isolated Ni adatom at the B-type step (triangular microfacet) on Co(0001) by transition-state theory on r2SCAN+rVV10 with RPBE's prefactor (remark: this method missed its lab check on barriers) => jump rate per path over the step edge to the lower terrace at 25 °C 17 s⁻¹, jump rate per path over the step edge to the lower terrace at 100 °C 2900 s⁻¹, jump rate per path over the step edge to the lower terrace at 250 °C 1e+06 s⁻¹, jump rate per path over the step edge to the lower terrace at 400 °C 2.7e+07 s⁻¹
isolated Sn adatom at the B-type step (triangular microfacet) on Zn(0001) by transition-state theory on r2SCAN+rVV10 (remark: this method missed its lab check on barriers) => jump rate per path over the step edge to the lower terrace at 25 °C 0.30 s⁻¹, jump rate per path over the step edge to the lower terrace at 100 °C 120 s⁻¹, jump rate per path over the step edge to the lower terrace at 250 °C 110000 s⁻¹, jump rate per path over the step edge to the lower terrace at 400 °C 4.7e+06 s⁻¹